Formula & Symmetry & Functional & Remark & Mixing energy relative to Mg2Ge4S3Se3 and Mg2Ge4Te3Se3 in the Cm structure [meV atom⁻¹] \\
\hline
Mg2Ge4Te2SSe3 & Cm & WC & doubtful: it includes the strain energy of another functional's geometry & -5.035 \\